Simulation summary

formula; case; method; remark; common logarithm of the forward reaction rate coefficient (per second, from the adsorbed state) at 250 °C
OH-terminated amorphous HfO₂ (6.7 OH nm⁻²); "reaction GaCl3 → GaCl2* + Cl* at a full inhibitor layer of aniline (bound by aniline + OH* → C6H6N* + H2O; 4.2 per nm²), 1.19 nm² slab cell, gas phase at 10 Pa"; transition-state theory on optB88-vdW//r²SCAN+rVV10; "not checked against measurements; from a constrained structure, not a true saddle; one patch of a glass that a learned potential made; the constraint may raise the top; with estimated vibrations"; 1.7